compound & case & theory & remark & Bader effective charge of the Si being attacked [e] & leaving O Bader charge [e] \\
\hline
OH-containing amorphous SiO$_2$ (OH/Si molar ratio 1/6, cell composition Si$_{36}$O$_{75}$H$_6$) & reaction Si-O + H2S → Si-SH + H-O of one molecule with one Si-O bond, before the molecule arrives, at one 1.61 Å bond selected for its low-energy transition state, attacked Si coordinated to 4 O, leaving O to 2 Si at 140° to that bond & r²SCAN+rVV10 & the glass is a bond-switching model & 3.26 & -1.62 \\